Q: What does r²SCAN+rVV10 give for orthorhombic Ba3 O8 Ti3 in Cmcm?
A: The volume is 14 Å³ per atom.

Task: estimate the r²SCAN+rVV10 result for cubic N1 Pb1 Sc3 in Pm3̄m.
Answer: volume 18 Å³ per atom

Task: estimate the r²SCAN result for the rhombohedral Al3 Pt1 Zr2(011̄2) surface in R3̄m.
Answer: surface energy 2.0 J/m²

Task: estimate the r²SCAN+rVV10 result for tetragonal Gd1 In5 Ru1 in P4/mmm.
Answer: largest atomic moment 7.18 μB, magnetisation 0.00 T, size of the spin polarisation at Fermi level 0.00 % and lead of parallel spins over the best other order -21 meV per magnetic atom

Task: estimate the r²SCAN+U+rVV10 result for orthorhombic Co1 O6 Pt3 in Cmmm.
Answer: volume 11 Å³ per atom

Q: What does r²SCAN give for monoclinic As1 Cs1 Se2 in P2₁/c?
A: The density is 4.29 g/cm³, the energy above competing phases is -12 meV/atom and the cohesive energy is 2.91 eV/atom.

Task: estimate the r²SCAN result for a neutral S vacancy in Y4AgS2 in Cmcm (S-rich).
Answer: formation energy 4.9 eV

Q: What does r²SCAN give for cubic O6 Rb2 Te1 Ti1 in Fm3̄m?
A: The shear modulus is 116 GPa and the Young's modulus is 281 GPa.

Task: estimate the r²SCAN result for the tetragonal Bi2 Co1 La4(001) surface in I4/mmm (remark: on (001), N next to La, H to Bi and La).
Answer: barrier to splitting adsorbed NH3 in r2SCAN 1.42 eV, barrier to splitting gaseous NH3 in r2SCAN 0.78 eV and transition-state energy for splitting NH3 in r2SCAN 0.782 eV

Q: What does r²SCAN give for hexagonal Ca2 Rh12 Si7 in P6̄?
A: The root-mean-square Fermi velocity is 2.13 10⁵ m/s, the plasma frequency along a is 1.77 eV, the plasma frequency along b is 1.77 eV and the plasma frequency along c is 2.30 eV.

Q: What does r²SCAN give for tetragonal Ir2 Mn1 Ti1 in P4/mmm?
A: The spin polarisation of the current, negative for the minority spin is 0.00 %, the lowest plasma frequency of any direction is 3.46 eV, the highest plasma frequency of any direction is 4.92 eV, the resistivity times mean free path is 17.4 10⁻¹⁶ Ω m², the resistivity times mean free path, along the best axis is 11.8 10⁻¹⁶ Ω m² and the resistivity times mean free path, along the worst axis is 23.0 10⁻¹⁶ Ω m².

Q: What does r²SCAN+rVV10 give for orthorhombic Cu4 Ge4 La3 in Immm?
A: The volume is 20 Å³ per atom.